Calculated properties

* wet-chemical oxidation of the Ge-Ge bond in a GeHF2-GeH3 cluster representing germanium by aqueous HO2⁻, extra explicit H2O: 3, etchant: 1 mol/L, reaction type: multistep oxidation: ωB97M-V/SMD//B3LYP-D4 (remark: this method missed its lab check; probably too high, as this functional overestimates saddles with a long O-O bond; ωB97M-V's barriers for Ge and SiGe are far above those from measured etch rates) electronic part (gas phase) of the Gibbs activation barrier at 25 °C 90.5 kJ mol⁻¹, implicit solvation term in ΔG‡ (25 °C) 17.7 kJ mol⁻¹, zero-point vibrational energy (ZPVE) contribution to the Gibbs energy of activation at 25 °C -9.7 kJ mol⁻¹, ΔH‡_thermal (25 °C, excl. ZPE) 0.7 kJ mol⁻¹, entropic contribution (−TΔS‡) to the Gibbs free energy of activation at 25 °C 0.1 kJ mol⁻¹
* oxidation of the Ge–Te bond in the GeTe cluster model GeH2(OH)-TeGeH3 by H2O2 in aqueous solution, extra explicit H2O: 3, etchant: 1 mol/L, reaction type: multistep oxidation: ωB97M-V/SMD//B3LYP-D4 (remark: this method missed its lab check; B3LYP-D4 and ωB97M-V disagree, so the saddle may be misplaced; probably too high, as this functional overestimates saddles with a long O-O bond) electronic part (gas phase) of the Gibbs activation barrier at 25 °C 16.1 kJ mol⁻¹, implicit solvation term in ΔG‡ (25 °C) 53.9 kJ mol⁻¹, zero-point vibrational energy (ZPVE) contribution to the Gibbs energy of activation at 25 °C -1.2 kJ mol⁻¹, ΔH‡_thermal (25 °C, excl. ZPE) 0.4 kJ mol⁻¹, entropic contribution (−TΔS‡) to the Gibbs free energy of activation at 25 °C 52.5 kJ mol⁻¹
* Si–N bond cleavage by F⁻ in the silicon nitride cluster model Si(NH2)2F-NHSiH3 in aqueous solution, 1 further explicit water, etchant at 1 mol/L, associative path: ωB97M-V/SMD//B3LYP-D4 (remark: this method missed its lab check; with so few waters the separated reactants lie too high, so the etchant seems too reactive; ωB97M-V's Si-N barriers are far below those from measured etch rates) electronic part (gas phase) of the Gibbs activation barrier at 25 °C 146.0 kJ mol⁻¹, implicit solvation term in ΔG‡ (25 °C) -46.3 kJ mol⁻¹, zero-point vibrational energy (ZPVE) contribution to the Gibbs energy of activation at 25 °C -9.8 kJ mol⁻¹, ΔH‡_thermal (25 °C, excl. ZPE) 1.9 kJ mol⁻¹, entropic contribution (−TΔS‡) to the Gibbs free energy of activation at 25 °C -5.7 kJ mol⁻¹
* Si–N bond cleavage by F⁻ in the silicon nitride cluster model Si(OH)2F-NHSiH3 in aqueous solution, 3 additional explicit water molecules, 1 M etchant, associative mechanism: ωB97M-V/SMD//B3LYP-D4 (remark: this method missed its lab check; ωB97M-V's Si-N barriers are far below those from measured etch rates) electronic part (gas phase) of the Gibbs activation barrier at 25 °C 98.3 kJ mol⁻¹, implicit solvation term in ΔG‡ (25 °C) -33.4 kJ mol⁻¹, zero-point vibrational energy (ZPVE) contribution to the Gibbs energy of activation at 25 °C -9.5 kJ mol⁻¹, ΔH‡_thermal (25 °C, excl. ZPE) -3.9 kJ mol⁻¹, entropic contribution (−TΔS‡) to the Gibbs free energy of activation at 25 °C 7.9 kJ mol⁻¹
* acidic Ga–O hydrolysis (cluster: GaF2(H2O)-OGa(OH)2(H2O), model for: Ga2O3, etchant: aq. H3O⁺), 1 M etchant, +3 explicit H2O, hydrolytic cleavage: ωB97M-V/SMD//B3LYP-D4 (remark: this method missed its lab check; the metal has fewer neighbors than in many solids, so may react far more easily than its film; the metal may hold too few waters; ωB97M-V's barriers on metals are below measured ones; forms with a further bridge, which can be much lower, were left out) electronic part (gas phase) of the Gibbs activation barrier at 25 °C 51.5 kJ mol⁻¹, implicit solvation term in ΔG‡ (25 °C) -12.3 kJ mol⁻¹, zero-point vibrational energy (ZPVE) contribution to the Gibbs energy of activation at 25 °C -0.7 kJ mol⁻¹, ΔH‡_thermal (25 °C, excl. ZPE) -4.0 kJ mol⁻¹, entropic contribution (−TΔS‡) to the Gibbs free energy of activation at 25 °C 7.2 kJ mol⁻¹
* aqueous-phase reaction of HF with SiH3–OSiH3 (hydrogen silsesquioxane cluster model) that breaks the Si–O bond, 3 additional explicit water molecules, 1 M etchant, associative mechanism: ωB97M-V/SMD//B3LYP-D4 (remark: this method missed its lab check) electronic part (gas phase) of the Gibbs activation barrier at 25 °C 38.6 kJ mol⁻¹, implicit solvation term in ΔG‡ (25 °C) -44.6 kJ mol⁻¹, zero-point vibrational energy (ZPVE) contribution to the Gibbs energy of activation at 25 °C 10.2 kJ mol⁻¹, ΔH‡_thermal (25 °C, excl. ZPE) -0.8 kJ mol⁻¹, entropic contribution (−TΔS‡) to the Gibbs free energy of activation at 25 °C 49.0 kJ mol⁻¹
* aqueous B(OH)2-OB(OH)2 + HF2⁻ reaction (B–O cleavage, B2O3 cluster model), 3 additional explicit water molecules, 1 M etchant, associative mechanism: ωB97M-V/SMD//B3LYP-D4 (remark: this method missed its lab check) electronic part (gas phase) of the Gibbs activation barrier at 25 °C -67.0 kJ mol⁻¹, implicit solvation term in ΔG‡ (25 °C) 44.7 kJ mol⁻¹, zero-point vibrational energy (ZPVE) contribution to the Gibbs energy of activation at 25 °C 12.5 kJ mol⁻¹, ΔH‡_thermal (25 °C, excl. ZPE) -3.2 kJ mol⁻¹, entropic contribution (−TΔS‡) to the Gibbs free energy of activation at 25 °C 60.2 kJ mol⁻¹
* oxidation of the In–P bond in the InP cluster model In(OH)2(H2O)-PH2 by H2O2 in aqueous solution, extra explicit H2O: 3, etchant: 1 mol/L, reaction type: multistep oxidation: ωB97M-V/SMD//B3LYP-D4 (remark: this method missed its lab check; probably too high, as this functional overestimates saddles with a long O-O bond; the metal has fewer neighbors than in many solids, so may react far more easily than its film; the metal may hold too few waters; ωB97M-V's barriers on metals are below measured ones) electronic part (gas phase) of the Gibbs activation barrier at 25 °C 188.2 kJ mol⁻¹, implicit solvation term in ΔG‡ (25 °C) -43.2 kJ mol⁻¹, zero-point vibrational energy (ZPVE) contribution to the Gibbs energy of activation at 25 °C -11.1 kJ mol⁻¹, ΔH‡_thermal (25 °C, excl. ZPE) 4.7 kJ mol⁻¹, entropic contribution (−TΔS‡) to the Gibbs free energy of activation at 25 °C -11.0 kJ mol⁻¹
* aqueous-phase Ge-H cleavage reaction between HF and the Ge(SiH3)(OH)2-H cluster representing SiGe, direct mechanism with no adduct intermediate, 3 additional explicit waters, etchant concentration 1 mol/L: ωB97M-V/SMD//B3LYP-D4 (remark: this method missed its lab check; a lower path may exist; ωB97M-V's barriers for Ge and SiGe are far above those from measured etch rates) electronic part (gas phase) of the Gibbs activation barrier at 25 °C 29.2 kJ mol⁻¹, implicit solvation term in ΔG‡ (25 °C) 34.1 kJ mol⁻¹, zero-point vibrational energy (ZPVE) contribution to the Gibbs energy of activation at 25 °C 0.7 kJ mol⁻¹, ΔH‡_thermal (25 °C, excl. ZPE) -1.1 kJ mol⁻¹, entropic contribution (−TΔS‡) to the Gibbs free energy of activation at 25 °C 52.6 kJ mol⁻¹
* Si nitride Si-N bond cleavage by HF + H3O⁺ (Si(NH2)2(OH)-NH2 cluster, water as solvent), microsolvated by 3 additional H2O, c(preassociated etchant) = 1 mol/L, associative path: ωB97M-V/SMD//B3LYP-D4 (remark: this method missed its lab check; another path, with a much lower barrier, may be taken instead; ωB97M-V's Si-N barriers are far below those from measured etch rates) electronic part (gas phase) of the Gibbs activation barrier at 25 °C 32.4 kJ mol⁻¹, implicit solvation term in ΔG‡ (25 °C) 40.9 kJ mol⁻¹, zero-point vibrational energy (ZPVE) contribution to the Gibbs energy of activation at 25 °C -18.3 kJ mol⁻¹, ΔH‡_thermal (25 °C, excl. ZPE) 4.6 kJ mol⁻¹, entropic contribution (−TΔS‡) to the Gibbs free energy of activation at 25 °C -11.7 kJ mol⁻¹
* neutral Si–N hydrolysis of Si(OH)3-NH2 (Si3N4 cluster model) in water, 1 further explicit water, in pure water, associative path: ωB97M-V/SMD//B3LYP-D4 (remark: this method missed its lab check; ωB97M-V's Si-N barriers are far below those from measured etch rates) electronic part (gas phase) of the Gibbs activation barrier at 25 °C 36.3 kJ mol⁻¹, implicit solvation term in ΔG‡ (25 °C) -21.9 kJ mol⁻¹, zero-point vibrational energy (ZPVE) contribution to the Gibbs energy of activation at 25 °C 10.4 kJ mol⁻¹, ΔH‡_thermal (25 °C, excl. ZPE) -7.8 kJ mol⁻¹, entropic contribution (−TΔS‡) to the Gibbs free energy of activation at 25 °C 50.9 kJ mol⁻¹
* HF-induced splitting of Si(OH)3-OSiH3 (SiO2 model cluster) at its Si–O bond with H3O⁺ as co-reactant under aqueous conditions, microsolvated by 3 additional H2O, c(preassociated etchant) = 1 mol/L, associative path: ωB97M-V/SMD//B3LYP-D4 (remark: this method missed its lab check) electronic part (gas phase) of the Gibbs activation barrier at 25 °C 25.0 kJ mol⁻¹, implicit solvation term in ΔG‡ (25 °C) -42.4 kJ mol⁻¹, zero-point vibrational energy (ZPVE) contribution to the Gibbs energy of activation at 25 °C 21.1 kJ mol⁻¹, ΔH‡_thermal (25 °C, excl. ZPE) -3.7 kJ mol⁻¹, entropic contribution (−TΔS‡) to the Gibbs free energy of activation at 25 °C 62.5 kJ mol⁻¹
* Sn-N cleavage by aqueous HF2⁻ etchant on surface-oxidized Sn nitride (surface cluster model Sn(OH)3-NHSn(OH)3), with 3 extra explicit water molecules and 1 M etchant, route where the new group first attaches to the metal: ωB97M-V/SMD//B3LYP-D4 (remark: this method missed its lab check; the metal has fewer neighbors than in many solids, so may react far more easily than its film; the metal may hold too few waters; ωB97M-V's barriers on metals are below measured ones; forms with a further bridge, which can be much lower, were left out) electronic part (gas phase) of the Gibbs activation barrier at 25 °C 82.3 kJ mol⁻¹, implicit solvation term in ΔG‡ (25 °C) -25.1 kJ mol⁻¹, zero-point vibrational energy (ZPVE) contribution to the Gibbs energy of activation at 25 °C -1.0 kJ mol⁻¹, ΔH‡_thermal (25 °C, excl. ZPE) -1.4 kJ mol⁻¹, entropic contribution (−TΔS‡) to the Gibbs free energy of activation at 25 °C 2.5 kJ mol⁻¹
* neutral Si–N hydrolysis of Si(NH2)2F-NHSiH3 (Si3N4 cluster model) in water, no further explicit waters, etchant at 1 mol/L, associative path: ωB97M-V/SMD//B3LYP-D4 (remark: this method missed its lab check; probably overstates the barrier, as another protonated group would leave first; ωB97M-V's Si-N barriers are far below those from measured etch rates) electronic part (gas phase) of the Gibbs activation barrier at 25 °C 141.7 kJ mol⁻¹, implicit solvation term in ΔG‡ (25 °C) -15.4 kJ mol⁻¹, zero-point vibrational energy (ZPVE) contribution to the Gibbs energy of activation at 25 °C -10.1 kJ mol⁻¹, ΔH‡_thermal (25 °C, excl. ZPE) -1.5 kJ mol⁻¹, entropic contribution (−TΔS‡) to the Gibbs free energy of activation at 25 °C 1.9 kJ mol⁻¹
* the aqueous cleavage of the Si-As bond of Si(OH)3-AsH2 (a cluster model of arsenic-doped silicon) by HF2⁻, 3 further explicit waters, etchant at 1 mol/L, associative path: ωB97M-V/SMD//B3LYP-D4 (remark: this method missed its lab check) electronic part (gas phase) of the Gibbs activation barrier at 25 °C -56.7 kJ mol⁻¹, implicit solvation term in ΔG‡ (25 °C) 58.5 kJ mol⁻¹, zero-point vibrational energy (ZPVE) contribution to the Gibbs energy of activation at 25 °C 9.0 kJ mol⁻¹, ΔH‡_thermal (25 °C, excl. ZPE) 2.4 kJ mol⁻¹, entropic contribution (−TΔS‡) to the Gibbs free energy of activation at 25 °C 45.0 kJ mol⁻¹
* HF-induced Si–C bond rupture in Si(OH)3-CH2CH2SiH3 (a molecular model of SiC or SiCO) in aqueous media, 3 additional explicit water molecules, 1 M etchant, associative mechanism: ωB97M-V/SMD//B3LYP-D4 (remark: this method missed its lab check) electronic part (gas phase) of the Gibbs activation barrier at 25 °C 95.7 kJ mol⁻¹, implicit solvation term in ΔG‡ (25 °C) 8.8 kJ mol⁻¹, zero-point vibrational energy (ZPVE) contribution to the Gibbs energy of activation at 25 °C 4.1 kJ mol⁻¹, ΔH‡_thermal (25 °C, excl. ZPE) -2.2 kJ mol⁻¹, entropic contribution (−TΔS‡) to the Gibbs free energy of activation at 25 °C 56.5 kJ mol⁻¹